Simulation summary

formula  space group  method  result
As2 Nb1 Si2 Ti1  P4mm, tetragonal  r2SCAN meta-GGA  density of states within about 0.2 eV of the Fermi level 0.293 states/eV per atom
BeLi2SnS4  I-4  HSE06 hybrid DFT  calculated smallest direct gap 3.655 eV
Li2 Si1 Te4 Zn1  I-42m, tetragonal  optB88-vdW  calculated smallest direct gap 0.928 eV
B1 Mg3 N3  P6_3/mmc, hexagonal  rSCAN  energy relative to the P4/mmm structure -52.41 meV/atom